KNaGe2O5 (space group P21/c, #14); r²SCANh; average volume per atom 16 Å3/atom
La12Ce4OTe31 (space group Cm); r2SCAN meta-GGA; average volume per atom 32 Å3/atom
Ca3Ga2Hf2SiO12 (space group I41/acd, #142); r2SCAN meta-GGA; average volume per atom 12 Å3/atom
CsIr4Ga2Sn2 intermetallic (space group I4/mmm, #139); r2SCAN meta-GGA; average volume per atom 22 Å3/atom